Computed values

* PtSe (P4₂/mmc, tetragonal): DFT-r2SCAN volume 21.6 Å³ per atom
* Al₂O₄Zn spinel (Fd3̄m, cubic): DFT-r2SCAN density 4.62 g/cm³, energy above competing phases -66 meV/atom, cohesive energy 5.75 eV/atom [lab value: density 4.58 g/cm³ (293 K)]
* Mg₂O₁₂S₃Tl₂ langbeinite: DFT-HSE06 (remark: without LO-TO splitting) top optical phonon 1243 cm⁻¹
* BrReS₃W (P1̄, triclinic): r2SCAN+rVV10 density 7.67 g/cm³, energy above competing phases 133 meV/atom, cohesive energy 5.09 eV/atom, states at Fermi level 0.15 per eV per atom
* S₄SnSr₃ (R3m, rhombohedral): DFT-HSE06 calculated least direct gap 1.64 eV
* LiMgScTeSe2 (R3m), (11-20) surface: DFT-r2SCAN surface energy 0.60 J/m²
* DyO₁₉Ta₇ (P6̄c2, hexagonal): DFT-r2SCAN bulk modulus 203 GPa
* AsReSe (110) (Pmn2₁, orthorhombic): r2SCAN+rVV10 work function 4.89 eV
* Ti3P-type GeTa₃ (210): DFT-r2SCAN (remark: perhaps lowered by a distortion) surface energy 2.50 J/m²
* Ra₃Sn (Pnma, orthorhombic): DFT-r2SCAN bulk modulus 11 GPa
* C₃ScW₂ (P6₃/mmc, hexagonal): DFT-r2SCAN energy of formation -0.36 eV per atom
* Ge₃Mo₄Si (R3, rhombohedral), spin-orbit: if heavy: r2SCAN with the coupling to phonons Sommerfeld coefficient γ in r2SCAN, with any correction for spin-orbit coupling 24.23 mJ/(mol K²)